Computed values

Rb2YInCl6 (P21/c) | the Bethe-Salpeter equation (on r²SCAN's bands) | BSE-calculated electron–hole binding energy of the lowest-lying spin-singlet exciton: 0.832 eV | singlet-triplet splitting of the lowest excitons: 1035.2 meV
tetragonal lithium scandium oxide (LiScO2) (I41/amd), gap: G0W0 | the Bethe-Salpeter equation (on r²SCAN's bands) | BSE-calculated electron–hole binding energy of the lowest-lying spin-singlet exciton: 0.524 eV | energy of the first bright exciton relative to the lowest singlet exciton: 239 meV | offset above S1 of the lowest singlet exciton that is not optically dark: 239 meV | exciton singlet–triplet splitting: 31.4 meV
cubic cesium strontium gallium hydride (CsSrGaH6) (F-43m) | the Bethe-Salpeter equation (on r²SCAN's bands) | BSE-calculated electron–hole binding energy of the lowest-lying spin-singlet exciton: 0.584 eV | offset above S1 of the lowest singlet exciton that is not optically dark: 393 meV | exciton singlet–triplet splitting: 402.5 meV
orthorhombic Na2VO2N (Cmc21) | the Bethe-Salpeter equation (on r²SCAN's bands) | BSE-calculated electron–hole binding energy of the lowest-lying spin-singlet exciton: 1.432 eV | energy of the first bright exciton relative to the lowest singlet exciton: 0.000 meV | offset above S1 of the lowest singlet exciton that is not optically dark: 0.000 meV | total oscillator strength of the lowest bright exciton: 2.42 per nm³ | lowest bright exciton oscillator strength for optimally polarised light: 7.3 per nm³ | exciton singlet–triplet splitting: 128.6 meV
BaSeO3 (R3m) | the Bethe-Salpeter equation (on r²SCAN's bands) | BSE-calculated electron–hole binding energy of the lowest-lying spin-singlet exciton: 0.336 eV | energy of the first bright exciton relative to the lowest singlet exciton: 0.000 meV | total oscillator strength of the lowest bright exciton: 1.10 per nm³
matlockite (PbClF) | the Bethe-Salpeter equation (on r²SCAN's bands) | BSE-calculated electron–hole binding energy of the lowest-lying spin-singlet exciton: 0.291 eV
hexagonal gallium aluminum oxide (GaAl11O17) (P63/mmc), gap: G0W0 | the Bethe-Salpeter equation (on r²SCAN's bands) | BSE-calculated electron–hole binding energy of the lowest-lying spin-singlet exciton: 1.296 eV | offset above S1 of the lowest singlet exciton that is not optically dark: 0.000 meV | exciton singlet–triplet splitting: 1579.7 meV
orthorhombic AgMoO2(AsO4) (Pna21), gap: HSE06 | the Bethe-Salpeter equation (on r²SCAN's bands) | BSE-calculated electron–hole binding energy of the lowest-lying spin-singlet exciton: 0.874 eV | offset above S1 of the lowest singlet exciton that is not optically dark: 0.000 meV | exciton singlet–triplet splitting: 164.7 meV
tetragonal SiS2 (I-42d) | the Bethe-Salpeter equation (on r²SCAN's bands) | BSE-calculated electron–hole binding energy of the lowest-lying spin-singlet exciton: 0.191 eV | exciton singlet–triplet splitting: 34.5 meV
Cs4(N3)3Br (Im-3), gap: HSE06 | the Bethe-Salpeter equation (on r²SCAN's bands) | BSE-calculated electron–hole binding energy of the lowest-lying spin-singlet exciton: 2.994 eV | energy of the first bright exciton relative to the lowest singlet exciton: 2227 meV | offset above S1 of the lowest singlet exciton that is not optically dark: 2227 meV | exciton singlet–triplet splitting: 1015.1 meV
tetragonal potassium tin fluoride (KSn2F5) (I4/mmm) | the Bethe-Salpeter equation (on r²SCAN's bands) | BSE-calculated electron–hole binding energy of the lowest-lying spin-singlet exciton: 0.705 eV | energy of the first bright exciton relative to the lowest singlet exciton: 0.000 meV | total oscillator strength of the lowest bright exciton: 9.92 per nm³ | lowest bright exciton oscillator strength for optimally polarised light: 14.9 per nm³ | exciton singlet–triplet splitting: 557.2 meV
trigonal barium aluminum oxide (BaAl4O7) (P-31c), gap: G0W0 | the Bethe-Salpeter equation (on r²SCAN's bands) | BSE-calculated electron–hole binding energy of the lowest-lying spin-singlet exciton: 0.605 eV | energy of the first bright exciton relative to the lowest singlet exciton: 0.000 meV | offset above S1 of the lowest singlet exciton that is not optically dark: 0.000 meV | total oscillator strength of the lowest bright exciton: 0.33 per nm³ | lowest bright exciton oscillator strength for optimally polarised light: 0.5 per nm³ | exciton singlet–triplet splitting: 77.5 meV
Na2BaH3Br (I4mm) | the Bethe-Salpeter equation (on r²SCAN's bands) | BSE-calculated electron–hole binding energy of the lowest-lying spin-singlet exciton: 0.775 eV | energy of the first bright exciton relative to the lowest singlet exciton: 0.000 meV | total oscillator strength of the lowest bright exciton: 2.53 per nm³ | lowest bright exciton oscillator strength for optimally polarised light: 3.8 per nm³ | exciton singlet–triplet splitting: 246.8 meV
tetragonal potassium thallium chloride (K2TlCl3) (P4/mmm), gap: HSE06 | the Bethe-Salpeter equation (on r²SCAN's bands) | BSE-calculated electron–hole binding energy of the lowest-lying spin-singlet exciton: 0.855 eV | energy of the first bright exciton relative to the lowest singlet exciton: 0.000 meV | offset above S1 of the lowest singlet exciton that is not optically dark: 0.000 meV | total oscillator strength of the lowest bright exciton: 5.26 per nm³ | lowest bright exciton oscillator strength for optimally polarised light: 7.9 per nm³ | exciton singlet–triplet splitting: 372.9 meV
B2 CsCl, gap: G0W0 | the Bethe-Salpeter equation (on r²SCAN's bands) | BSE-calculated electron–hole binding energy of the lowest-lying spin-singlet exciton: 0.826 eV | energy of the first bright exciton relative to the lowest singlet exciton: 0.000 meV | offset above S1 of the lowest singlet exciton that is not optically dark: 0.000 meV | total oscillator strength of the lowest bright exciton: 3.15 per nm³ | lowest bright exciton oscillator strength for optimally polarised light: 3.1 per nm³ | exciton singlet–triplet splitting: 139.9 meV
AlNSCl3 (C2/m) | the Bethe-Salpeter equation (on r²SCAN's bands) | BSE-calculated electron–hole binding energy of the lowest-lying spin-singlet exciton: 1.011 eV | energy of the first bright exciton relative to the lowest singlet exciton: 81 meV | total oscillator strength of the lowest bright exciton: 0.14 per nm³ | lowest bright exciton oscillator strength for optimally polarised light: 0.4 per nm³ | singlet-triplet splitting of the lowest excitons: 1390.7 meV
orthorhombic Be(OH)2 (P212121), gap: G0W0 | the Bethe-Salpeter equation (on r²SCAN's bands) | BSE-calculated electron–hole binding energy of the lowest-lying spin-singlet exciton: 1.086 eV | energy of the first bright exciton relative to the lowest singlet exciton: 413 meV | offset above S1 of the lowest singlet exciton that is not optically dark: 413 meV | total oscillator strength of the lowest bright exciton: 1.70 per nm³ | lowest bright exciton oscillator strength for optimally polarised light: 5.1 per nm³ | exciton singlet–triplet splitting: 147.7 meV
triclinic Hg3Sb2F12 (P-1) | the Bethe-Salpeter equation (on r²SCAN's bands) | BSE-calculated electron–hole binding energy of the lowest-lying spin-singlet exciton: 0.767 eV | energy of the first bright exciton relative to the lowest singlet exciton: 0.000 meV | offset above S1 of the lowest singlet exciton that is not optically dark: 0.000 meV
BaB4O7 (R-3), gap: G0W0 | the Bethe-Salpeter equation (on r²SCAN's bands) | BSE-calculated electron–hole binding energy of the lowest-lying spin-singlet exciton: 0.855 eV | energy of the first bright exciton relative to the lowest singlet exciton: 468 meV | offset above S1 of the lowest singlet exciton that is not optically dark: 0.000 meV | total oscillator strength of the lowest bright exciton: 0.49 per nm³ | lowest bright exciton oscillator strength for optimally polarised light: 0.7 per nm³ | exciton singlet–triplet splitting: 44.3 meV
monoclinic palladium zirconium chloride (PdZrCl6) (C2/m) | the Bethe-Salpeter equation (on r²SCAN's bands) | BSE-calculated electron–hole binding energy of the lowest-lying spin-singlet exciton: 1.793 eV | exciton singlet–triplet splitting: 682.4 meV
tetragonal RbBH4 (P42/nmc) | the Bethe-Salpeter equation (on r²SCAN's bands) | BSE-calculated electron–hole binding energy of the lowest-lying spin-singlet exciton: 1.489 eV | energy of the first bright exciton relative to the lowest singlet exciton: 46 meV | total oscillator strength of the lowest bright exciton: 2.39 per nm³ | exciton singlet–triplet splitting: 477.9 meV
hexagonal sodium niobium oxide (NaNbO2) (P-6m2) | the Bethe-Salpeter equation (on r²SCAN's bands) | BSE-calculated electron–hole binding energy of the lowest-lying spin-singlet exciton: 0.219 eV | energy of the first bright exciton relative to the lowest singlet exciton: 0.000 meV | offset above S1 of the lowest singlet exciton that is not optically dark: 0.000 meV | total oscillator strength of the lowest bright exciton: 2.23 per nm³ | lowest bright exciton oscillator strength for optimally polarised light: 3.3 per nm³ | exciton singlet–triplet splitting: 77.6 meV
Ga(NH2)F2 (Imm2) | the Bethe-Salpeter equation (on r²SCAN's bands) | BSE-calculated electron–hole binding energy of the lowest-lying spin-singlet exciton: 1.090 eV | energy of the first bright exciton relative to the lowest singlet exciton: 0.000 meV | total oscillator strength of the lowest bright exciton: 4.32 per nm³ | lowest bright exciton oscillator strength for optimally polarised light: 13.0 per nm³ | exciton singlet–triplet splitting: 258.3 meV
trigonal In2GeSiO6 (P312) | the Bethe-Salpeter equation (on r²SCAN's bands) | BSE-calculated electron–hole binding energy of the lowest-lying spin-singlet exciton: 0.296 eV | energy of the first bright exciton relative to the lowest singlet exciton: 0.000 meV | offset above S1 of the lowest singlet exciton that is not optically dark: 0.000 meV